First-principles data

Formula; Symmetry; Method; Remark; Energy of mixing from Ba2TiSnO6 and Sr2TiSnO6 in the P4/mmm structure [meV/atom]
BaSrTiSnO6; Pmmm; rigid-ion Morse (force field); doubtful: the cell and its end members may not have kept one structure; 1.851